DFT results

Within ωB97X-D3(BJ), Co(CH₂CHCH₂)(CO)₃ + (CH₃)₂NNH₂ → Co(CH₃N(CH₃)NH)(CO)₃ + CH₃CHCH₂ (protonolysis, gas phase) is found to have an entropy change from separated reactants to the transition state on the singlet potential energy surface at 298 K and 1 bar of -189.2 J/(mol K) and a ZPE contribution to ΔH‡ relative to the separated reactants on the singlet surface of -10.0 kJ/mol. Within ωB97X-D3(BJ), the gas-phase protolysis Ti(CH3)Cl3 + H2O2 → Ti(OOH)Cl3 + CH4 is found to have an entropy change from separated reactants to the transition state on the singlet potential energy surface at 298 K and 1 bar of -179.2 J/(mol K) and a ZPE contribution to ΔH‡ relative to the separated reactants on the singlet surface of 0.9 kJ/mol. Within ωB97X-D3(BJ), the gas-phase formation of Hf(OH)₄ and HI from Hf(OH)₃I and H₂O by protonolysis is found to have an entropy change from separated reactants to the transition state on the singlet potential energy surface at 298 K and 1 bar of -140.7 J/(mol K) and a ZPE contribution to ΔH‡ relative to the separated reactants on the singlet surface of -9.2 kJ/mol. the gas-phase protolysis Co(EtCp)2 + CH3OH → Co(CH3O)(EtCp) + EtCpH (EtCpH: 1-ethylcyclopentadiene) was studied in ωB97X-D3(BJ), where its activation entropy ΔS‡ at 298 K and 1 bar for the doublet pathway from isolated reactants equals -164.6 J/(mol K) and its ΔE_ZPE (doublet TS minus separated reactants) equals -6.8 kJ/mol. the metathesis reaction Al(CH₃)₂Cl + SnCl₄ → Al(CH₃)Cl₂ + Sn(CH₃)Cl₃ in the gas phase was studied in ωB97X-D3(BJ), where its entropy change from separated reactants to the transition state on the singlet potential energy surface at 298 K and 1 bar equals -186.8 J/(mol K) and its ZPE contribution to ΔH‡ relative to the separated reactants on the singlet surface equals 5.0 kJ/mol. the gas-phase abstraction Rh(EtCp)(chd) + Br → Rh(cyclo[C(CHCH3)CHCHCHCH])(chd) + HBr (chd: 1,3-cyclohexadiene) was studied in ωB97X-D3(BJ), where its activation entropy ΔS‡ at 298 K and 1 bar for the doublet pathway from isolated reactants equals -119.9 J/(mol K) and its ΔE_ZPE (doublet TS minus separated reactants) equals -19.4 kJ/mol. Within ωB97X-D3(BJ), the insertion SiCl(CH₃)₃(g) + SiHCl(g) → CH₃SiHClSiCl(CH₃)CH₃(g) is found to have an entropy change from separated reactants to the transition state on the singlet potential energy surface at 298 K and 1 bar of -174.1 J/(mol K) and a ZPE contribution to ΔH‡ relative to the separated reactants on the singlet surface of 8.1 kJ/mol. Within ωB97X-D3(BJ), the gas-phase formation of InF₃ and CH₄ from In(CH₃)F₂ and HF by protonolysis is found to have an entropy change from separated reactants to the transition state on the singlet potential energy surface at 298 K and 1 bar of -144.0 J/(mol K) and a ZPE contribution to ΔH‡ relative to the separated reactants on the singlet surface of -2.8 kJ/mol. Within ωB97X-D3(BJ), the gas-phase protolysis RuO(OH)2F2 + H2O → RuO(OH)3F + HF is found to have an entropy change from separated reactants to the transition state on the singlet potential energy surface at 298 K and 1 bar of -159.0 J/(mol K) and a ZPE contribution to ΔH‡ relative to the separated reactants on the singlet surface of 2.1 kJ/mol. Within ωB97X-D3(BJ), the gas-phase protolysis Co(EtCp)2 + HI → Co(EtCp)I + EtCpH (EtCpH: 1-ethylcyclopentadiene) is found to have an entropy of activation at 298 K and 1 bar, quartet pathway, referenced to the separated reactants of -129.5 J/(mol K) and a zero-point part of the activation enthalpy, quartet route, from infinitely separated reactants of 0.7 kJ/mol. the gas-phase abstraction reaction of Cl atoms with Ga(C₂H₅)₃ to give Ga(CH₃CH)(C₂H₅)₂ and HCl was studied in ωB97X-D3(BJ), where its activation entropy ΔS‡ at 298 K and 1 bar for the doublet pathway from isolated reactants equals -113.3 J/(mol K) and its ΔE_ZPE (doublet TS minus separated reactants) equals -13.8 kJ/mol. Within ωB97X-D3(BJ), ZrCl₄ + CH₃CH(CH₃)OH → Zr(CH₃CH(CH₃)O)Cl₃ + HCl (protonolysis, gas phase) is found to have an entropy change from separated reactants to the transition state on the singlet potential energy surface at 298 K and 1 bar of -163.4 J/(mol K) and a ZPE contribution to ΔH‡ relative to the separated reactants on the singlet surface of -10.1 kJ/mol. Within ωB97X-D3(BJ), the gas-phase ligand exchange SiBr4 + In(CH3)3 → SiBr3CH3 + In(CH3)2Br is found to have an entropy change from separated reactants to the transition state on the singlet potential energy surface at 298 K and 1 bar of -194.9 J/(mol K) and a ZPE contribution to ΔH‡ relative to the separated reactants on the singlet surface of 7.4 kJ/mol. the gas-phase oxidative addition Ru(C2H5)Cp(CO) + PH3 → RuH(C2H5)(PH2)Cp(CO) was studied in ωB97X-D3(BJ), where its entropy change from separated reactants to the transition state on the singlet potential energy surface at 298 K and 1 bar equals -148.2 J/(mol K) and its ZPE contribution to ΔH‡ relative to the separated reactants on the singlet surface equals 8.4 kJ/mol. the metathesis reaction TaH₂(CH₃)Cl₂ + SiH₄ → TaH₃Cl₂ + SiH₃CH₃ in the gas phase was studied in ωB97X-D3(BJ), where its entropy change from separated reactants to the transition state on the singlet potential energy surface at 298 K and 1 bar equals -161.7 J/(mol K) and its ZPE contribution to ΔH‡ relative to the separated reactants on the singlet surface equals 15.1 kJ/mol. the gas-phase ligand exchange Pt(CH2CHCH2)2 + Ga(CH3)3 → Pt(CH2CHCH2)(CH3) + Ga(CH2CHCH2)(CH3)2 was studied in ωB97X-D3(BJ), where its entropy change from separated reactants to the transition state on the singlet potential energy surface at 298 K and 1 bar equals -195.3 J/(mol K) and its ZPE contribution to ΔH‡ relative to the separated reactants on the singlet surface equals 6.9 kJ/mol. the gas-phase formation of Si(OH)₄ and CH₄ from Si(CH₃)(OH)₃ and H₂O by protonolysis was studied in ωB97X-D3(BJ), where its entropy change from separated reactants to the transition state on the singlet potential energy surface at 298 K and 1 bar equals -183.5 J/(mol K) and its ZPE contribution to ΔH‡ relative to the separated reactants on the singlet surface equals 6.3 kJ/mol. Within ωB97X-D3(BJ), the gas-phase formation of WO(CH₃O)₂F₂ and HF from WO(CH₃O)F₃ and CH₃OH by protonolysis is found to have an entropy change from separated reactants to the transition state on the singlet potential energy surface at 298 K and 1 bar of -183.6 J/(mol K) and a ZPE contribution to ΔH‡ relative to the separated reactants on the singlet surface of -2.9 kJ/mol. Within ωB97X-D3(BJ), the gas-phase formation of BBr(CH₃)₂ and CH₄ from B(CH₃)₃ and HBr by protonolysis is found to have an entropy change from separated reactants to the transition state on the singlet potential energy surface at 298 K and 1 bar of -156.3 J/(mol K) and a ZPE contribution to ΔH‡ relative to the separated reactants on the singlet surface of 7.7 kJ/mol. Within ωB97X-D3(BJ) (ωB97X-V for some structures), the gas-phase ligand exchange WO(CH3)F3 + Al(CH3)3 → WO(CH3)2F2 + Al(CH3)2F is found to have an entropy change from separated reactants to the transition state on the singlet potential energy surface at 298 K and 1 bar of -194.7 J/(mol K) and a ZPE contribution to ΔH‡ relative to the separated reactants on the singlet surface of 7.1 kJ/mol. HfI₄ + CH₃C(O)OH → Hf(CH₃C(O)O)I3 + HI (protonolysis, gas phase) was studied in ωB97X-D3(BJ), where its entropy change from separated reactants to the transition state on the singlet potential energy surface at 298 K and 1 bar equals -166.2 J/(mol K) and its ZPE contribution to ΔH‡ relative to the separated reactants on the singlet surface equals -14.4 kJ/mol. the gas-phase formation of Ru(OH)₃F₂ and HF from Ru(OH)₂F₃ and H₂O by protonolysis was studied in ωB97X-D3(BJ), where its activation entropy ΔS‡ at 298 K and 1 bar for the doublet pathway from isolated reactants equals -156.5 J/(mol K) and its ΔE_ZPE (doublet TS minus separated reactants) equals -1.0 kJ/mol. Within ωB97X-D3(BJ), the gas-phase abstraction Al(C2H5)3 + CF3 → Al(CH3CH)(C2H5)2 + CHF3 is found to have an activation entropy ΔS‡ at 298 K and 1 bar for the doublet pathway from isolated reactants of -156.8 J/(mol K) and a ΔE_ZPE (doublet TS minus separated reactants) of -9.9 kJ/mol. the gas-phase protolysis SiCl4 + PH3 → PH2SiCl3 + HCl was studied in ωB97X-D3(BJ), where its entropy change from separated reactants to the transition state on the singlet potential energy surface at 298 K and 1 bar equals -126.9 J/(mol K) and its ZPE contribution to ΔH‡ relative to the separated reactants on the singlet surface equals 1.9 kJ/mol. Within ωB97X-D3(BJ), the gas-phase reaction CoCp(CO) + Si(OOH)(OSiH3)3 → CoH(OOSi(OSiH3)3)Cp(CO) (second reactant: a molecular model of a hydroperoxide; surface modeled: silica) is found to have an entropy change from separated reactants to the transition state on the singlet potential energy surface at 298 K and 1 bar of -233.1 J/(mol K) and a ZPE contribution to ΔH‡ relative to the separated reactants on the singlet surface of -3.3 kJ/mol. the gas-phase protolysis SiH(OCH3)3 + H2 → SiH2(OCH3)2 + CH3OH was studied in ωB97X-D3(BJ), where its entropy change from separated reactants to the transition state on the singlet potential energy surface at 298 K and 1 bar equals -130.4 J/(mol K) and its ZPE contribution to ΔH‡ relative to the separated reactants on the singlet surface equals 13.4 kJ/mol. the gas-phase oxygen transfer Rh(MeCp) + N2O → RhO(MeCp) + N2 was studied in ωB97X-D3(BJ), where its entropy of activation at 298 K and 1 bar relative to the separated reactants on the triplet path equals -149.6 J/(mol K) and its zero-point energy contribution to the activation enthalpy relative to the separated reactants on the triplet pathway equals -5.4 kJ/mol.